First-principles data

Crystal; Space group; Method; V/N [Å³ per atom]
ScZr4; I4/m; PBEsol; 22.3